Crystal, Space group, Theory, Result
NiTaRb2Se4, Fddd, r2SCAN+rVV10, volume 30 A^3/atom
Ba3Sb2O6, P-1, r2SCAN, C44 29.3 GPa; C55 22.4 GPa; C66 25.2 GPa; C14 -7.8 GPa; C15 -1.4 GPa; C16 4.8 GPa
SnIn3Ag3S8, R-3m, r2SCAN, electron band mass 0.40 m₀
PrKSiS4, P2_1, r2SCAN+rVV10 shifted to the HSE06 gap, refractive index n (λ → ∞) 2.17; electronic dielectric constant 4.70; n at 589 nm 2.25; long-wavelength birefringence 0.069; double refraction for 589 nm light 0.084; Abbe no. 20
CaGeB2O6, C2/c, r2SCAN, ratio of bulk to shear moduli (K/G) 2.06; longitudinal speed of sound 7.75 km/s; vt 4.21 km/s; mean sound speed 4.70 km/s; θ_Debye 646 K; lower limit of lattice thermal conductivity 1.9 W m-1 K-1
Au2K4SbAs, Amm2, r2SCAN+rVV10, per-atom electron population of the occupied Sb(5p) states 4.4; mean energy of the filled antimony 5p states measured from the valence band edge -1.45 eV; per-atom electron population of the occupied As(4s) states 1.8; mean energy of the filled arsenic 4s states measured from the valence band edge -9.98 eV; per-atom electron population of the occupied As(4p) states 4.4; mean energy of the filled arsenic 4p states measured from the valence band edge -1.56 eV
ZnCu4Y2Ge3, P-4m2, HSE06, calculated bandgap 0.0 eV
InZnAu2, P4mm, r2SCAN, per-atom electron population of the occupied In(5p) states 2.5; band center ε_5p − EF of occupied In states -4.07 eV